DFT results

Compound; Space group; Case; Theory; Remark; Result
SrCaPt3Zn; R3m; at 10 GPa; WC; -; mean atomic volume 17.5 Å3/atom
PdGeSe4; P2/m; -; DFT-LDA; -; mean atomic volume 20.7 Å3/atom
Al2SnSe; I-42d; +3% biaxial strain in the (110) plane, other dimensions held; vdW-DF2; doubtful: the gap is so narrow that the bands may be crossed or inverted; computed band gap E_g 0.04 eV
SnIrF6; R-3; -; SevenNet-l3i5 (machine-learned potential); -; formation energy from the elements -1.85 eV atom⁻¹
CsHF; C2/m; at 3 GPa; DFT (r2SCAN); -; static k value 5.3
BaCu2SiS4; I-42m; -; MACE-MPA-0 (machine-learned potential); -; mean atomic volume 21.4 Å3/atom
WMo3Se8; P-6m2; +0.75% uniaxial strain along [11-20]; rVV10; without LO-TO splitting; maximum zone-center phonon frequency (no LO-TO splitting) 330 cm⁻¹
Cu3PSe4; P-43m; -; r2SCAN+SOC; -; electronic density of states near the Fermi level (within about 0.2 eV) 0.305 states/eV per atom
CuAl5; C2/m; -; hybrid DFT (HSE06); -; lowest Γ-point phonon frequency excluding acoustic modes (imaginary reported as negative) 103.1 cm⁻¹
In2GaP2Sb; P1; -; CAM-B3LYP; -; mean atomic volume 26.5 Å3/atom
TaPd2P2; P-3m1; -; AM05; -; electronic density of states near the Fermi level (within about 0.2 eV) 0.465 states/eV per atom
ZrTiMo2Si2; P4mm; -; hybrid DFT (HSE06); doubtful: the cell is unstable against strain in DFT; "elastic tensor component C11 191.7 GPa; elastic tensor component C12 238.9 GPa; elastic tensor component C13 106.2 GPa; elastic tensor component C33 380.5 GPa; elastic tensor component C44 75.75 GPa"
NbMo3S2Se6; P3m1; -; MS-PBEl; doubtful: it includes the strain energy of another functional's geometry; formation energy from the elements -0.68 eV atom⁻¹
LiHfPtGa; F-43m; -; DFT (PBEsol); -; m_e* 1.74 m₀
HfPb2GeO8; Cmm2; -; DFT (r2SCAN); -; "lowest Γ-point phonon frequency excluding acoustic modes (imaginary reported as negative) 70.24 cm⁻¹; mean κ_lat (T = 300 K) 12.30 W/m·K; mean phonon thermal conductivity κ_ph at 300 K, excluding phonon-isotope scattering 12.35 W/m·K"
Mg2Cu3As; R-3m; -; DFT (r2SCAN); -; "unit-cell parameter a 5.026 Å; c 12.17 Å; ρ 5.877 g/cm³; ⟨d_NN⟩ 2.638 Å"
CuGaGe; P4/nmm; -; DFT-LDA; -; formation energy from the elements 0.00 eV atom⁻¹
Ba2Pb2SbSe2Br; I4/mmm; -; HISS; -; computed band gap E_g 0.93 eV
molybdenum dinitride; P-6m2; -; DFT (PBEsol); -; mean atomic volume 9.3 Å3/atom
CsNaPdH2; I4mm; (001) plane strained biaxially by -0.75%; DFT (PBEsol); -; "strain energy 0.292 meV per atom; mean biaxial stress (tension positive) -0.292 GPa"
Ge2Sn2S3Se; Cm; -; SevenNet-l3i5 (machine-learned potential); -; formation energy from the elements -0.32 eV atom⁻¹
HfTi2In; P4/mmm; -; DFT (PBEsol); -; formation energy from the elements -0.16 eV atom⁻¹
gallium(II) oxide; Immm; -; DFT (r2SCAN); -; mean atomic volume 13.5 Å3/atom
Ca4BiS2I; I4/mmm; -; PET-OMat-S (machine-learned potential); -; lowest Γ-point phonon frequency excluding acoustic modes (imaginary reported as negative) -47.76 cm⁻¹
LiCaScF6; P-6; -; hybrid DFT (HSE06); without LO-TO splitting; maximum zone-center phonon frequency (no LO-TO splitting) 464 cm⁻¹
Rb2VCl3F; Immm; -; hybrid DFT (HSE06); not the ground state; formation energy from the elements -2.27 eV atom⁻¹
Hf2Sn; Cmmm; (100) plane strained biaxially by +1%; DFT-LDA; -; mean atomic volume 20.5 Å3/atom
Sn4S5; I4/m; (110) plane strained biaxially by -1.2%; DFT (r2SCAN); -; "electronic density of states near the Fermi level (within about 0.2 eV) 0.378 states/eV per atom; strain energy 2.234 meV per atom; mean biaxial stress (tension positive) -1.234 GPa"
VMoSi4; C2/m; -; PET-OMAD-S (machine-learned potential); -; lowest Γ-point phonon frequency excluding acoustic modes (imaginary reported as negative) 222.4 cm⁻¹
VMo2; C2/m; -; SevenNet-0 (machine-learned potential); without LO-TO splitting; maximum zone-center phonon frequency (no LO-TO splitting) 193 cm⁻¹
B2NP; Pmn2_1; at 9 GPa; DFT (r2SCAN); -; "unit-cell parameter a 2.841 Å; lattice parameter b 5.013 Å; c 4.683 Å; ρ 3.317 g/cm³; ⟨d_NN⟩ 1.663 Å; min. N–1NN distance 1.567 Å"
CaPb2SnTe4; P2/m; -; DD-r2SCANH; -; computed direct band gap 0.925 eV